{"compound": "inverse spinel dizinc stannate", "space_group": "P4₁22, #91", "system": "lanthanum-on-tin substitution (LaSn)", "method": "r2SCAN", "remark": "this charge state isn't settled", "nearest-neighbour distance dNN of La (neighbour: O), charge +1 [Å]": 2.27, "Δr(La) from the lattice site, q = +1 [Å]": 0.43}
{"compound": "rutile germanium(IV) oxide", "space_group": "P4₂/mnm, #136", "system": "lanthanum-on-germanium substitution (LaGe)", "method": "DD-RSH-CAM", "nearest-neighbour distance dNN of La (neighbour: O), charge +1 [Å]": 2.22, "Δr(La) from the lattice site, q = +1 [Å]": 0.43, "nearest-neighbour distance dNN of La (neighbour: O), charge 0 [Å]": 2.14, "Δr(La) from the lattice site, q = 0 [Å]": 0.41, "nearest-neighbour distance dNN of La (neighbour: O), charge -1 [Å]": 2.17, "Δr(La) from the lattice site, q = -1 [Å]": 0.32}